DFT results

La₄Zn₂O [I4/mmm] | r2SCAN | mean imaginary part of the interband dielectric function from 800 to 2500 nm 32